{"compound": "TiTaNi2Al3Si", "space_group": "Pmm2", "method": "MACE-MPA-0 (machine-learned potential)", "remark": "doubtful: the cell and its end members may not have kept one structure", "energy of mixing ΔE_mix (reference states: TiTaNi2Al4 and TiTaNi2Si4, both in space group Pmm2) [meV/atom]": -27.91}
{"compound": "TiTaNi2Al2Si2", "space_group": "Pmm2", "method": "HSE12", "remark": "doubtful: the cell and its end members may not have kept one structure", "energy of mixing ΔE_mix (reference states: TiTaNi2Al4 and TiTaNi2Si4, both in space group Pmm2) [meV/atom]": 38.93}